Calculated properties

cubic LaS(100) deposited on cubic ZnSe(110) was studied in r²SCAN+rVV10 (remark: this method failed a lab check: work of separation), where its ideal work of separation (W_sep) equals 0.886 J m⁻².

cubic SrF2(111) deposited on cubic BeS(100), lattice match 3 was studied in r²SCAN+rVV10, where its ideal work of separation (W_sep) equals 0.968 J m⁻², its shortest interatomic distance across the interface equals 1.54 angstrom and its interfacial dipole shift equals -1.83 eV.

monoclinic TaTe2(20-1) deposited on cubic Ca3SnO(100) was studied in r²SCAN+rVV10 (remark: this method failed a lab check: work of separation), where its ideal work of separation (W_sep) equals 1.05 J m⁻².

Within r²SCAN+rVV10, hexagonal Pt2B(0001) deposited on cubic Si(111) (remark: this method failed a lab check: work of separation) is found to have an ideal work of separation (W_sep) of 3.59 J m⁻².

Within r²SCAN+rVV10, cubic NaBr(100) deposited on cubic ZnRh2O4(100) is found to have an ideal work of separation (W_sep) of 1.02 J m⁻², a shortest interatomic distance across the interface of 2.22 angstrom and an interfacial dipole shift of -1.09 eV.

P-3m1 La2O3(0001) on R-3m Bi2Te3(0001) was studied in r²SCAN+rVV10, where its ideal work of separation (W_sep) equals 0.288 J m⁻², its shortest interatomic distance across the interface equals 3.24 angstrom and its interfacial dipole shift equals -0.0169 eV.

cubic NdMg2(110) deposited on hexagonal Li3P(10-11) was studied in r²SCAN+rVV10 (remark: this method failed a lab check: work of separation), where its ideal work of separation (W_sep) equals 1.27 J m⁻².

cubic CaF2(110) deposited on orthorhombic BaTiO3(010) was studied in r²SCAN+rVV10, where its ideal work of separation (W_sep) equals 1.02 J m⁻², its shortest interatomic distance across the interface equals 2.23 angstrom and its interfacial dipole shift equals -0.998 eV.

Within r²SCAN+rVV10, P63/mmc Mg(10-10) on P42/n Zr3Ge(110), fit 3 is found to have an ideal work of separation (W_sep) of 2.28 J m⁻², a shortest interatomic distance across the interface of 2.88 angstrom and an interfacial contact potential of -0.118 eV.

orthorhombic Ge2ON2(100) deposited on rhombohedral CaPtF6(01-12) was studied in r²SCAN+rVV10, where its ideal work of separation (W_sep) equals 1.63 J m⁻², its shortest interatomic distance across the interface equals 1.89 angstrom and its interfacial dipole shift equals 2.09 eV.

Within r²SCAN+rVV10, orthorhombic ZnSiN2(010) deposited on cubic AlP(110) is found to have an ideal work of separation (W_sep) of 1.62 J m⁻², a shortest interatomic distance across the interface of 1.83 angstrom and an interfacial dipole shift of -0.164 eV.

Within r²SCAN+rVV10, Fm-3m NaI(100) on P63/mmc SrAgP(10-12) is found to have an ideal work of separation (W_sep) of 0.521 J m⁻², a shortest interatomic distance across the interface of 2.81 angstrom and an interfacial dipole shift of -0.787 eV.

rhombohedral NiCl2(0001) deposited on cubic CaF2(111) was studied in r²SCAN+rVV10, where its ideal work of separation (W_sep) equals 0.207 J m⁻², its shortest interatomic distance across the interface equals 3.13 angstrom and its interfacial dipole shift equals -0.118 eV.

cubic Au(111) deposited on rhombohedral CdCl2(0001) was studied in r²SCAN+rVV10 (remark: this method failed a lab check: work of separation), where its ideal work of separation (W_sep) equals 0.344 J m⁻².

tetragonal BiOCl(001) deposited on cubic SrTiO3(100) was studied in r²SCAN+rVV10, where its ideal work of separation (W_sep) equals 0.570 J m⁻², its shortest interatomic distance across the interface equals 2.70 angstrom and its interfacial dipole shift equals -0.814 eV.

Sc(0001) on YOF(0001) (rhombohedral oxyfluoride structure) was studied in r²SCAN+rVV10 (remark: this method failed a lab check: a work of adhesion's change between two substrates), where its separation work equals 0.760 J m⁻², its metal–substrate work of adhesion Wa (not exceeding 2σ_metal) equals 0.756 J m⁻² and its equilibrium wetting angle θeq equals 120 degrees.